formula & space group & case & method & remark & result \\
\hline
Zn$_5$MgS$_5$Se & P3m1, trigonal & point defect Se$_\text{S}^{0}$ (site 5 of 5), vs. pure elements, 48 atoms/cell & optPBE-vdW & - & formation enthalpy 0.5 eV \\
AlTi$_3$B$_4$ & Pmmm, orthorhombic & point defect Cd$_\text{Al}$, 1 out of 4 & PBEsol & - & density of electronic states g(E) within roughly 0.4 eV on either side of the Fermi level 0.376 states/eV per atom \\
CrGe2 & Pnma & (001) surface, 4.1 Å film & LDA & doubtful: it includes the strain energy of another functional's geometry & surface energy σ 2.0 J m⁻² \\
KMnSbI6 & P312 & (11-20) surface, 15.1 Å film & LDA & - & magnetic moment per atom 0.6 Bohr magnetons per atom \\